Calculated properties

Li5AuAs2 (space group Pmma) by r²SCAN+rVV10 → heat of formation -0.70 eV atom⁻¹
Ag6 Cr1 Ge6 (space group P-3m1, No. 164) by GGA-PBE → magnetization M 0.00 μB/atom